* AsTe₂(11-20) surface (P-3m1), 14.5 Å slab: HISS (remark: doubtful: it includes the strain energy of another functional's geometry) surface energy σ 0.17 J/m2
* ScZn2Ga2 (I4/mmm), (100) surface, 5.9 Å film: MACE-MPA-0 (machine-learned potential) surface energy σ 1.12 J/m2
* Ba2CaS3 (Immm), (100) surface, 4.3 Å film: PET-MAD-S 1.6 (machine-learned potential) surface energy σ 0.58 J/m2
* AsFLaRh(101) surface (P4/nmm), 10.9 Å slab: DFT (PBEsol) surface energy σ 1.22 J/m2